First-principles data

Calculations on Mg4RhPtIn2 (space group P-6m2, no. 187) with DFT-r2SCAN yield an energy of formation of -0.51 eV/atom.
With DFT-r2SCAN, we obtain for LaIr2Zn2B (space group P4/mmm) a states at the Fermi level per eV per atom of its element (La 5d) of 0.41, a states at the Fermi level per eV per atom of its element (La 4f) of 0.049, a states at the Fermi level per eV per atom of its element (Ir 5d) of 0.15, a states at the Fermi level per eV per atom of its element (Zn 3d) of 0.008 and a states at the Fermi level per eV per atom of its element (B 2p) of 0.041.
With r2SCAN+rVV10 shifted to the HSE06 gap, we obtain for Cs3AlP2 (space group P21/c, no. 14) a refractive index at long wavelengths of 2.32, an electronic permittivity of 5.37, a refractive index at 589 nm of 2.66, a birefringence at long wavelengths of 0.241, a birefringence at 589 nm of 0.440 and an onset of direct absorption at 1 per μm of 2.13 eV.
Calculations on thortveitite (Sc2Si2O7) (space group C2/m) with DFT-r2SCAN yield an electron density of states mass of 2.1 m_e, an effective density of conduction states at 300 K of 7.6e+19 per cm³, a distance to the next conduction band of 0.56 eV, a hole mass of 3.9 m_e, a hole density of states mass of 6.0 m_e and an effective density of valence states at 300 K of 3.7e+20 per cm³.
With DFT-r2SCAN, we obtain for La5Ni2Sn (space group I4/mcm, no. 140) a nearest neighbours (Ni–Ni) of 2.88 Å, a nearest neighbours (La–Ni) of 2.97 Å and a nearest neighbours (La–Sn) of 3.45 Å.
With DFT-r2SCAN, we obtain for Sr3Pt7Ag2 (space group R-3m, no. 166) a reflectance (450 nm) of 53 %, a reflectance (550 nm) of 60 %, a reflectance (633 nm) of 63 % and a reflectance (650 nm) of 64 %.
With DFT-r2SCAN, we obtain for Pd3Ag4Bi (space group I4/mmm, no. 139) a shear modulus of 25.6 GPa, a Young's modulus of 71.3 GPa, a Poisson ratio of 0.39, a density of 11.3 g/cm³, a hydrostatic bulk modulus of 112 GPa and a universal anisotropy index of 0.77.
With DFT-r2SCAN, we obtain for Nd(SH)2Cl (space group P21/m, no. 11) an electron mass (at 2° from the normal to the bc plane) of 0.58 m_e, an electron mass (along b) of 0.74 m_e and an electron mass (at 2° from c) of 0.90 m_e.